crystal; system; method; remark; result
(101)-oriented α-cristobalite SiO2 with 4.9 single surface silanol groups per square nanometer; etch step (*O)3Si(CF3) + H2O(g) → (*O)2Si(CF3)(OH) + *OH (H2O breaking the Si-O back bond), simulation cell of 1.63 nm²; r2SCAN+rVV10; -; change in the cell's outward dipole (with the products adsorbed, from the surface before the step) 0.18 e Å
otherwise H-covered 4H-SiC(000-1); reaction H(g) + SiH3* → SiH2* + H2(g) (abstraction by a radical) at a surface C atom, a neighbouring C bears H, 0.98 nm² cell; r2SCAN+rVV10; the saddle may be that of another motion; change in the cell's outward dipole (at the transition state, from the surface before the step) -0.02 e Å
clean GaP(001)-2×4 with mixed dimers; reaction InCH3(g) → InCH3* (adsorption of a growth species), in-plane supercell area of 2.36 nm²; r2SCAN+rVV10; a bond of the slab itself opens; change in the cell's outward dipole (with the molecule adsorbed, from the slab before adsorption) 0.13 e Å
bare monoclinic ZrO2(-111) slab; etch step CH2F2(g) → CH2F (on 1 O) + F (on 1 Zr) (CH2F2 breaking its C-F bond), simulation cell of 1.33 nm²; r2SCAN+rVV10; -; change in the cell's outward dipole (with the products adsorbed, from the surface before the step) -0.16 e Å
Si0.5Ge0.5(100)-(2×1), with one H on each dimer atom; "etch step (*Si)GeH3 + *Si-H → *Si + *Si + GeH4(g) (GeH4 leaving, with a neighbour's H; once the site has reacted with 2 H2), at the Ge that starts bonded to H at 1.53, H at 1.53, H at 1.54 and Si at 2.39 Å, whose 2.39 Å bond breaks, 1.22 nm² cell"; r2SCAN+rVV10; "may include the relief of strain in an etched pit; one random arrangement of the alloy"; change in the cell's outward dipole (after the step, with any gaseous product gone, from the surface before the step) -0.02 e Å
Si(100)-(2×1), with one F on each dimer atom; "etch step (*Ge)(*Si)(*SiF)SiF + HF(g) → (*Ge)(*SiF)SiF2 + *SiH (HF breaking the Si-Si back bond; Ge in place of one of the site's Si neighbours), 1.18 nm² cell"; r2SCAN+rVV10; -; "change in the cell's outward dipole (at the transition state, from the surface before the step) 0.05 e Å; Hirshfeld charge of the reacting F atom (at the transition state) -0.06 e; Hirshfeld charge of the reacting H atom (at the transition state) 0.10 e; change in the cell's outward dipole (with the products adsorbed, from the surface before the step) -0.02 e Å"
clean GaN(10-10) surface; etch step CH3Cl(g) → CH3 (on 1 N) + Cl (on 1 Ga) (CH3Cl breaking its C-Cl bond), simulation cell of 0.99 nm²; r2SCAN+rVV10; -; change in the cell's outward dipole (with the products adsorbed, from the surface before the step) -0.18 e Å
β-Si3N4(0001) with 6.0 NH2 and 6.0 NH per nm²; "etch step (*N)2(*NH)Sn(NH2) + HCl(g) → (*N)2(*NH)SnCl + NH3(g) (HCl replacing NH2; Sn in place of the reacting Si atom), 1.50 nm² cell"; r2SCAN+rVV10; the saddle covers only a later part of the step; change in the cell's outward dipole (at the transition state, from the surface before the step) -0.18 e Å
clean MgO(100) surface; "etch step *Mg + *OH + HF(g) → *Mg-F + H2O(g) (HF turning OH into H2O; once the site has reacted with 1 HF), simulation cell of 1.41 nm²"; r2SCAN+rVV10; -; change in the cell's outward dipole (after the step, with any gaseous product gone, from the surface before the step) 0.09 e Å
Ge(111), with one H on each top Ge atom; "etch step (*Ge)2GeF2 + HF(g) → (*Ge)GeF3 + *GeH (HF breaking the Ge-Ge back bond; once the site has reacted with 1 HF), 1.25 nm² cell"; r2SCAN+rVV10; -; "change in the cell's outward dipole (at the transition state, from the surface before the step) -0.09 e Å; Hirshfeld charge of the reacting F atom (at the transition state) -0.14 e; Hirshfeld charge of the reacting H atom (at the transition state) 0.03 e; change in the cell's outward dipole (with the products adsorbed, from the surface before the step) -0.16 e Å"
4H-SiC(0001) with hydrogen surface termination; neutral N atom on Si's site, in-plane supercell area of 0.98 nm²; r2SCAN+rVV10; -; change in the cell's outward dipole (with N in the top atomic layer, without that site's H, from the slab with N in the fifth atomic layer) -0.05 e Å
amorphous Si2N2O with surface concentrations [NH2] = 1.7 nm⁻², [OH] = 3.4 nm⁻² and [NH] = 3.4 nm⁻²; etch step (*NH)2(*O)Si(OH) + HCl(g) → (*NH)(*O)SiCl(OH) + *NH2 (HCl breaking the Si-N back bond), fourfold-coordinated Si, initially 1.62/1.66 Å from its O neighbors and 1.70/1.73 Å from its N neighbors, 1.73 Å bond dissociates, 1.18 nm² simulation cell; r2SCAN+rVV10; "one patch of a glass that a learned potential made; one site of one small amorphous model; the saddle covers only a later part of the step; the surface is metastable, as it has a lower form"; "change in the cell's outward dipole (at the transition state, from the surface before the step) -0.20 e Å; Hirshfeld charge of the reacting N atom (at the transition state) -0.20 e; Hirshfeld charge of the reacting Si atom (at the transition state) 0.50 e; Hirshfeld charge of the reacting Cl atom (at the transition state) -0.28 e; Hirshfeld charge of the reacting H atom (at the transition state) 0.11 e"